| crystal | space group | system | theory | calculated energy gap [eV] |
|---|---|---|---|---|
| Li$_{3}$ZnSc$_{8}$Ni$_{4}$ | I4/mmm, No. 139 | - | DFT (r2SCAN) | 0.00 |
| Ti3Sn | Cmcm | at 8 GPa | HISS | 0.00 |